DFT results

[r²SCAN+rVV10] orthorhombic Zn2F5 (Cmmm): net moment = 0.00 μB per atom
[r²SCAN+rVV10] hexagonal BaCuSi (P63/mmc): ratio of the second-greatest to the greatest of the three principal plasma energies = 1
[r²SCAN] orthorhombic Na2HgF4 (Pnma): volume = 13.4 Å³ per atom
[r²SCAN] cubic Y4MgCo6Ge6 (Im-3m) (remark: the magnetic order is undecided): net moment = 0.00 μB per atom